First-principles data

Formula; Symmetry; Case; Method; Remark; Result
amorphous SiO2 with 4.1 Si-CH3 per nm²; -; band of the antisymmetric deformation of CH3 bonded to Si (12 modes per cell), 1.5 nm² surface cell; r2SCAN+rVV10; "such values missed their lab check in r2SCAN+rVV10; one small patch, and a learned potential made the glass"; "intensity-weighted centroid of the harmonic frequencies 1457 1/cm; harmonic vibrational frequency upon H-to-D isotopic substitution 1052 1/cm"
Si; -; substitutional Ga impurity next to a C interstitial defect, charge -1, Cs symmetry, local vibrational mode: the highest of 3; PBEsol at r2SCAN's lattice; -; ω_harm (64-site cell, 1 k-point) 1060 1/cm
hydroxylated monoclinic HfO2(-111) with terminal and bridging OH densities of 2.3 and 2.3 nm⁻² respectively; -; "band of the torsion of OH bonded to Hf (the lower in wavenumber of 2 such; one mode per cell) at the reacting site after the step O-H* + HfI4 → O-HfI3* + HI, 1.3 nm² surface cell"; rev-vdW-DF2; "such values missed their lab check in r2SCAN+rVV10; the product may have lower forms; less sure, as it couples to atoms that were held"; ω_harm 460 1/cm
gaseous PI3⁺; -; doublet, cation of: phosphorus triiodide; ωB97X-D3(BJ); -; "harmonic wavenumber of normal mode 1 of 6 in order of increasing frequency 80 1/cm; harmonic wavenumber of normal mode 2 of 6 in order of increasing frequency 80 1/cm; harmonic wavenumber of normal mode 3 of 6 in order of increasing frequency 130 1/cm; harmonic wavenumber of normal mode 4 of 6 in order of increasing frequency 277 1/cm; harmonic wavenumber of normal mode 5 of 6 in order of increasing frequency 465 1/cm; harmonic wavenumber of normal mode 6 of 6 in order of increasing frequency 465 1/cm"
β-Si3N4; P63/m; B on the Si site, charge -1, Cs symmetry, local vibrational mode: the 2nd highest of 3, mostly of atoms other than the defect's B, in a phonon gap; HSE06 at r2SCAN's lattice; its lab check passed, but had no case like this; harmonic vibrational wavenumber 796 1/cm
gaseous TiH2Cl⁺; -; triplet, rearranged, cation of: chlorodihydridotitanium; ωB97X-D3(BJ); -; "harmonic wavenumber of normal mode 1 of 6 in order of increasing frequency 141 1/cm; harmonic wavenumber of normal mode 2 of 6 in order of increasing frequency 199 1/cm; harmonic wavenumber of normal mode 3 of 6 in order of increasing frequency 490 1/cm; harmonic wavenumber of normal mode 4 of 6 in order of increasing frequency 626 1/cm; harmonic wavenumber of normal mode 5 of 6 in order of increasing frequency 954 1/cm; harmonic wavenumber of normal mode 6 of 6 in order of increasing frequency 4103 1/cm"
corundum (Al2O3); -; Hf on the Al site next to a native O interstitial, charge +1, C1 symmetry, local vibrational mode: the 2nd highest of 2, mainly a stretch of Al-O; r2SCAN; "its lab check passed, but had no case like this; may lie within the host's longitudinal optical band"; "harmonic vibrational wavenumber 919 1/cm; harmonic frequency ω with the defect oxygen atom labeled as ¹⁸O instead of ¹⁶O 910 1/cm"
GaN; -; Al on the Ga site next to a H interstitial defect, charge +1, Cs symmetry, local vibrational mode: the 3rd highest of 6, in a phonon gap; HSE06 at r2SCAN's lattice; its lab check passed, but had no case like this; harmonic vibrational wavenumber 508 1/cm